1. SrYSi4N7 [P63mc, No. 186]: r2SCAN number of electrons in occupied 4d states per Y atom 1.4, yttrium 4d band centre (filled states only, valence band top at zero) -3.10 eV, number of electrons in occupied 3p states per Si atom 1.1, silicon 3p band centre (filled states only, valence band top at zero) -4.99 eV, number of electrons in occupied 2p states per N atom 4.5, nitrogen 2p band centre (filled states only, valence band top at zero) -3.31 eV
2. Ag5UCl12 [P-1, No. 2]: r²SCAN+rVV10 DOS(EF) 0.25 per eV per atom
3. CaHgF6 [R-3, No. 148]: r2SCAN magnetic moment per atom 0.25 Bohr magnetons per atom
4. SrMg2Au2In [P-3m1, No. 164]: r2SCAN V/N 23.4 Å^3/atom